First-principles data

Formula; Case; Functional; Remark; Result
(001)-oriented Si with an otherwise H-saturated 2×1 surface reconstruction; reaction AlCl3(g) → AlCl2* + Cl* (dissociative adsorption) at the two atoms of one dimer (bare Si and bare Si), 2.36 nm² cell; HSE06-D3(BJ)//r2SCAN+rVV10 with a ωB97M-V cluster correction; not checked against measurements; "adsorption energy prior to reaction (negative values indicate binding) -2.39 eV; energy change on forming the product from the separated reactants -2.24 eV"
fluorine-covered α-cristobalite SiO₂(101) at 4.9 F atoms/nm²; etch step (*O)3SiF + FNO(g) → (*O)2SiF2 + *ONO (FNO breaking the Si-O back bond), 1.63 nm² cell; r2SCAN+rVV10; not checked against measurements; "pre-reaction adsorption energy (negative = favorable) -0.32 eV; energy of reaction (infinitely separated reactants to product) 0.22 eV; reaction energy E_rxn of product formation at the best site located, referenced to infinitely separated reactants 0.07 eV"